First-principles data

r2SCAN+rVV10 predicts that As substituting for Cu in L12 AuCu3 (Pm-3m) (1 in 24) has a substitutional energy of 0.75 eV.
vdW-DF2 predicts that Hf substituting for Zr in ZrTiSe4 (P2/m) (1 in 4) has a substitutional energy of 0.08 eV.
PET-OMAD-S (machine-learned potential) gives Si substituting for Al in In3Al2P5 (C2/m) (1 in 6) a substitutional energy of 0.49 eV.
DFT-r2SCAN gives tin on the aluminum site in Ag₂ZnAlTe₄ (#82) (1 in 4) a substitutional energy of 0.43 eV.
r2SCAN+D3(BJ)-ATM+SOC predicts that rhenium on the molybdenum site in TiMoSi (#62) (1 in 8) (remark: doubtful: it includes the strain energy of another functional's geometry) has a substitutional energy of 0.04 eV.
DFT-HSE06 predicts that lead on the silver site in Mg₃Ag₂Ga₉ (#12) (1 in 4) has a substitutional energy of 1.43 eV.
DFT-r2SCAN gives phosphorus on the arsenic site (site 2 of 3) in Ca₂TiNi₃As₄ (#21) (1 in 12) (remark: doubtful: it includes the strain energy of another functional's geometry) a substitutional energy of -0.38 eV.
SevenNet-l3i5 (machine-learned potential) gives aluminum on the germanium site in Cd₂GeAs₄ (#62) (1 in 4) a substitutional energy of -0.52 eV.